| formula | space group | functional | remark | total magnetic moment per atom [μB/atom] |
|---|---|---|---|---|
| CoSbS | P213 | PBE | - | 0.00 |
| Mn5F6 | P-31m | r²SCAN+U | - | 0.45 |
| Mn2TiTcO6 | P-1 | r²SCAN+U | - | 0.00 |
| AgSr2O3 | Immm | r2SCAN | - | 0.00 |
| K2Hg3Ge2Te8 | C2 | r²SCAN+rVV10 | - | 0.00 |
| MnFeCoIr | F-43m | r2SCAN | - | 2.25 |
| AcPtSb | P213 | r²SCAN+rVV10 | - | 0.00 |
| SmPO4 | P6222 | r2SCAN | 4f moments left out | 0.00 |